When Pb5Se6Sn (P-3m1, no. 164) is calculated with r2SCAN+rVV10 (remark: doubtful: it includes the strain energy of another functional's geometry), the ΔH_f is -0.65 eV per atom.
We ran SCAN on In4N3P (Pm, no. 6) and found that its calculated electronic band gap is 0.00 eV.
When BiInO2Sr2Te3 (Cm, no. 8) is calculated with HSE06, the mean atomic volume is 28.3 Å³/atom.
We ran r2SCAN+rVV10 on NbWMoSe6 (P3m1) (on the lattice of NbWMoS6) and found that its elastic stiffness constant C33 is 133.5 GPa, its elastic stiffness constant C44 is 40.43 GPa and its polycrystalline Poisson's ratio ν (Hill average) is 0.263.
When C5FeO5 (C2/c, no. 15) (pressurized to 6 GPa) is calculated with SOGGA, the conduction-band effective mass is 4.00 m_0.
When Co3Ni3Ru (R3m, no. 160) (under biaxial strain of +2.25% in the (0001) plane) is calculated with r2SCAN+rVV10, the spin polarization near the Fermi level is -56.49 % and the largest on-site spin moment is 2.037 μB.
When Pt2S2Se4Ti (Cm, no. 8) (lattice fixed to that of ZrPt2S2Se4) is calculated with r2SCAN+rVV10, the conduction-band effective mass is 0.65 m_0.
When Mo5TaTiW (I4mm, no. 107) is calculated with optPBE-vdW, the ΔH_f is -0.14 eV per atom.
When CaO6Sn2Sr (P4/mmm, no. 123) is calculated with mBJ (remark: doubtful), the m_h* (harmonic average over directions) is 1.235 m_0.
When dolomite-type C2CdMgO6 (-1.5% [11-20] uniaxial strain) is calculated with HSE06 (remark: doubtful), the m_h* (harmonic average over directions) is 2.630 m_0.
When I6Na2RbTl3 (C2/m, no. 12) is calculated with PBEsol, the mean atomic volume is 39.5 Å³/atom.
When Al2Pt5Zn (Cmmm, no. 65) (lattice fixed to that of Ni5ZnAl2) is calculated with LDA, the calculated electronic band gap is 0.00 eV.
We ran MS-PBEl on MnNi5Ga2 (I4/mmm) (remark: not the ground state; doubtful: it includes the strain energy of another functional's geometry) and found that its ΔH_f is -0.27 eV per atom.
We ran RPA@r2SCAN on PdPtSi2 (R3m, no. 160) (remark: doubtful: it includes the strain energy of another functional's geometry) and found that its relative energy E_rel (reference: Fm-3m structure) is -47.62 meV/atom.
We ran PET-OMat-S (machine-learned potential) on CdH10K6Zn (I-42m, no. 121) and found that its mean atomic volume is 18.6 Å³/atom.
When AuCoSn (I4/mmm, no. 139) (pressurized to 3 GPa) is calculated with r2SCAN, the cell parameter a is 4.023 Å, the unit-cell parameter c is 12.38 Å, the crystallographic density D_x is 12.42 g/cc, the average nearest-neighbor distance is 2.644 Å, the shortest Au–X distance (X in the first shell) is 2.637 Å and the first-shell Au bond distance (max.) is 2.845 Å.
When Ni3Fe (I4/mmm) (on the lattice of Ni3Sn) is calculated with PBEsol, the density of states within about 0.2 eV of the Fermi energy is 1.154 states/eV per atom, the average v_F is 2.251 10⁵ m/s, the spin polarization near the Fermi level is -68.89 %, the VRH shear modulus G is 59.81 GPa, the E_Hill is 147.8 GPa and the elastic stiffness constant C11 is 147.9 GPa.
We ran PBEsol+DMFT on C2SeSnTi4 (P-6m2, no. 187) (pressurized to 10 GPa) and found that its largest long-lived d-shell local moment in the paramagnetic state is 0.059 μB, its largest equal-time local magnetic moment of any d shell is 1.575 μB and its quasiparticle mass enhancement factor m*/m_b is 1.110.
We ran mBEEF on Fe5Si (P-3m1, no. 164) and found that its magnetization M is 2.04 Bohr magnetons per atom.
When AlFe2Re (F-43m, no. 216) is calculated with r2SCAN+SOC, the density of states within about 0.2 eV of the Fermi energy is 0.919 states/eV per atom, the largest on-site spin moment is 2.571 μB and the maximum magnitude of the site-projected orbital moment is 0.112 μB.
When Al2CoIr2 (I4/mmm, no. 139) is calculated with PBEsol, the mean atomic volume is 13.9 Å³/atom.
When NbSeTa (P4mm, no. 99) is calculated with LDA, the density of states within about 0.2 eV of the Fermi energy is 0.616 states/eV per atom.
We ran OFR2 on CoFe3N4 (P-43m, no. 215) (under biaxial strain of +1% in the (001) plane) and found that its density of states within about 0.2 eV of the Fermi energy is 0.481 states/eV per atom, its energy relative to the unstrained structure is 1.610 meV/atom and its direction-averaged in-plane stress σ_ip (positive for tension) is 2.894 GPa.
When triiron boride (Fe3B) (I-42m, no. 121) (under biaxial strain of -2.4% in the (100) plane) is calculated with PBEsol, the magnetization M is 1.22 Bohr magnetons per atom.
When Fe2Pt4S3Se (Cm, no. 8) is calculated with LDA, the density of states within about 0.2 eV of the Fermi energy is 0.565 states/eV per atom.
We ran MS-B86bl on Ba5OSb2Se (P4/mmm, no. 123) and found that its mean atomic volume is 38.1 Å³/atom.
We ran r2SCAN on As2Li3Y (P-3m1, no. 164) and found that its crystallographic density D_x is 4.116 g/cc, its average nearest-neighbor distance is 2.624 Å, its cell parameter a is 4.222 Å, its unit-cell parameter c is 6.783 Å and its Y-site bond length averaged over the 14 nearest neighbours is 3.224 Å.
We ran PBEsol on CsSe3 (P-1, no. 2) (+1.6% [001] uniaxial strain) and found that its m_h* (harmonic average over directions) is 1.839 m_0.
When gamma-MgH2 (Pbcn) is calculated with vdW-DF-C09, the m_h* (harmonic average over directions) is 1.171 m_0, the VRH shear modulus G is 33.57 GPa, the E_Hill is 81.81 GPa, the polycrystalline Poisson's ratio ν (Hill average) is 0.218, the longitudinal sound velocity v_l (polycrystalline) is 7.996 km s⁻¹ and the transverse wave speed c_T in a polycrystalline solid is 4.799 km s⁻¹.
We ran r2SCAN on CuAgHgSnTe4 (I-4) and found that its cell parameter a is 6.403 Å, its unit-cell parameter c is 12.50 Å, its crystallographic density D_x is 6.486 g/cc, its average nearest-neighbor distance is 2.662 Å, its shortest Te–X distance (X in the first shell) is 2.569 Å and its first-shell Te bond distance (max.) is 2.867 Å.
We ran HSE06 on TaTi4S6Se4 (P3m1) (on the lattice of TaSn4S6Se4) and found that its calculated electronic band gap is 0.00 eV.
When GeSi4Sn (P3m1, no. 156) is calculated with r2SCAN, the mean atomic volume is 22.8 Å³/atom.